## dangling bond on Si back-bonded to one Ge, one O and one Si near the interface between SiO2 and Si0.5Ge0.5(001) strained to the Si lattice, 0.7 Å into the Si0.5Ge0.5 from interface 2, total charge 0, reaction: Si• + HF → Si-F + H
r²SCAN+rVV10 results
remark: one path at one site in one model; an end point may not be fully relaxed; not checked against measurements
reaction energy from separated reactants to separated products: 0.11 eV

## Si dangling bond backed by two O and one Si near the SiO2/Si(111) interface, 1.4 Å into the amorphous SiO2 from interface 1, total charge 0, reaction: Si• + H2 → Si-H + H
r2SCAN results
remark: one path at one site in one model; an end point may not be fully relaxed; the same calculation in HSE06 missed its lab check
reaction energy from separated reactants to separated products: 0.83 eV

## near-interface Si dangling-bond defect (two Ge neighbors, one O neighbor) in HfO2/SiO2/strained Si0.75Ge0.25(001) (lattice-matched in plane to Si), 0.4 Å into the Si0.75Ge0.25 from interface 4, the lower (001) face of Si0.75Ge0.25 against SiO2, total charge 0, reaction: Si• + H2 → Si-H + H
HISS results
remark: one path at one site in one model; the same calculation in HSE06 missed its lab check
reaction energy from separated reactants to separated products: 0.81 eV

## an In dangling bond (backed by two As and one O) near the interface of HfO2 on In-terminated InAs(001), 0.3 Å into the InAs from interface 1, the upper cation-terminated (001) face of InAs against HfO2, total charge 0, reaction: In• + HCl → In-Cl + H
HISS results
remark: one path at one site in one model; an end point may not be fully relaxed; not checked against measurements
reaction energy from separated reactants to separated products: 1.00 eV